DFT results

We ran ωB97X-V on the WOClF₃···AlCl₂F product complex formed by gas-phase ligand exchange between WOF₄ and AlCl₃ (singlet) and found that its bond length d_F–Al of the additional bond between the two reacting species is 1.83 angstrom, its Mayer bond order of the additional F–Al bond between the two reactants is 0.60 and its Σq_Hirshfeld (atoms of reactant 1) is -0.03 e.
When the product-side complex on the gas-phase ligand-exchange pathway from MoOF$_4$ + Al(CH$_3$)$_3$ to MoO(CH$_3$)F$_3$ + Al(CH$_3$)$_2$F (total electron spin 0) is calculated with ωB97X-V, the bond length d_F–Al of the additional bond between the two reacting species is 1.86 angstrom, the Mayer bond order of the additional F–Al bond between the two reactants is 0.51 and the Σq_Hirshfeld (atoms of reactant 1) is -0.07 e.
We ran ωB97X-V on the RuHF₄···Al(CH₃)₂F product complex formed by gas-phase ligand exchange between RuF₅ and AlH(CH₃)₂ (quartet) and found that its F–Al bond length for the shorter additional bond between the two reactants is 1.81 angstrom, its F–Al Mayer bond order (shorter extra bond linking the reactants) is 0.59, its d(F–Al) of the longer extra bond linking the two reactants is 1.85 angstrom, its bond order (Mayer) of the longer extra fluorine–aluminum bond joining the two reactants is 0.54, its Σq_Hirshfeld (atoms of reactant 1) is -0.48 e and its net unpaired spin population on the atoms from the first reactant is 2.05.